crystal & space group & system & functional & electron affinity (EA) [eV] \\
\hline
Sr$_2$P$_4$O$_{12}$·6H$_2$O & P-1, No. 2 & (001) surface, terminated by H over O, H, H and O, from the bulk band edges & DFT-HSE06 & 0.9 \\
RuIn$_3$ & P4$_2$/mnm, No. 136 & (001) surface, terminated by a half layer of In over RuIn, from the bulk band edges & DFT-r2SCAN & 4.0 \\